{"formula": "Mo5Si3(110)/GaSb(110) stack", "xc": "r2SCAN+rVV10", "remark": "this method failed a lab check: work of separation", "interfacial work of separation [J m⁻²]": 2.31}
{"formula": "Im-3m Mo(110) on P-43m Cu3TaS4(110)", "xc": "r2SCAN+rVV10", "remark": "this method failed a lab check: work of separation", "interfacial work of separation [J m⁻²]": 2.39}
{"formula": "Fm-3m Al(110) on F-43m GaAs(111)A, fit 4", "xc": "r2SCAN+rVV10", "remark": "this method failed a lab check: work of separation", "interfacial work of separation [J m⁻²]": 1.34}
{"formula": "F-43m CuCl(110) on F-43m ZnS(110)", "xc": "r2SCAN+rVV10", "interfacial work of separation [J m⁻²]": 0.873, "shortest distance across the interface [Å]": 2.18, "interface dipole (ID) [eV]": -0.0155}
{"formula": "NbFeSb(110)/ZrCoBi(110) stack", "xc": "r2SCAN+rVV10", "interfacial work of separation [J m⁻²]": 4.12, "shortest distance across the interface [Å]": 2.54, "interface dipole (ID) [eV]": 0.337}
{"formula": "LaYO3(001)/CuInSe2(110) stack, coincidence cell 2", "xc": "r2SCAN+rVV10", "interfacial work of separation [J m⁻²]": 1.01, "shortest distance across the interface [Å]": 2.00, "interface dipole (ID) [eV]": -0.607}
{"formula": "P63/mmc WSe2(0001) on Fm-3m UN2(111)", "xc": "r2SCAN+rVV10", "interfacial work of separation [J m⁻²]": 0.430, "shortest distance across the interface [Å]": 3.12, "interface dipole (ID) [eV]": -0.200}
{"formula": "LiCoO2(0001)/WSe2(0001) stack", "xc": "r2SCAN+rVV10", "interfacial work of separation [J m⁻²]": 0.430, "shortest distance across the interface [Å]": 2.86, "interface dipole (ID) [eV]": -1.43}
{"formula": "BeS(110)/BaTe(100) stack", "xc": "r2SCAN+rVV10", "interfacial work of separation [J m⁻²]": 0.544, "shortest distance across the interface [Å]": 2.61, "interface dipole (ID) [eV]": 1.07}
{"formula": "NbSi2(0001)/CsICl2(01-12) stack", "xc": "r2SCAN+rVV10", "remark": "this method failed a lab check: work of separation", "interfacial work of separation [J m⁻²]": 1.26}
{"formula": "F-43m YNiSb(110) on Fm-3m HfO2(110)", "xc": "r2SCAN+rVV10", "interfacial work of separation [J m⁻²]": 1.95, "shortest distance across the interface [Å]": 2.05, "interface dipole (ID) [eV]": 1.27}
{"formula": "Ta(100)/SnO(001) stack", "xc": "r2SCAN+rVV10", "remark": "this method failed a lab check: work of separation", "interfacial work of separation [J m⁻²]": 1.39}